{"compound": "Au4PtCa5", "space_group": "No. 123", "method": "r²SCAN", "formation enthalpy [eV per atom]": -0.84}
{"compound": "Ru2NiY4", "space_group": "No. 166", "method": "r²SCAN", "formation enthalpy [eV per atom]": -0.29}
{"compound": "La3IrAl3Ge2", "space_group": "P-62m", "method": "r²SCAN", "formation enthalpy [eV per atom]": -0.87}
{"compound": "Sn3NiLa2", "space_group": "No. 8", "method": "r²SCAN", "formation enthalpy [eV per atom]": -0.67}
{"compound": "Ba2CmIrO6", "space_group": "No. 225", "method": "r²SCAN", "formation enthalpy [eV per atom]": -2.53}
{"compound": "Pt8SrBa3", "space_group": "No. 160", "method": "r²SCAN", "formation enthalpy [eV per atom]": -0.88}
{"compound": "Sn2CaSrBr8", "space_group": "No. 10", "method": "r2SCAN+rVV10", "formation enthalpy [eV per atom]": -1.55}
{"compound": "KAs2Se4", "space_group": "No. 2", "method": "r2SCAN+rVV10", "formation enthalpy [eV per atom]": -0.46}
{"compound": "PuNi2O6", "space_group": "No. 58", "method": "r2SCAN+U", "formation enthalpy [eV per atom]": -1.66}
{"compound": "Al2Pd2MgSc", "space_group": "No. 164", "method": "r²SCAN", "formation enthalpy [eV per atom]": -0.72}
{"compound": "Ga2La2Ge", "space_group": "No. 12", "method": "r²SCAN", "formation enthalpy [eV per atom]": -0.79}
{"compound": "Al2TaTi", "space_group": "No. 123", "method": "r²SCAN", "formation enthalpy [eV per atom]": -0.37}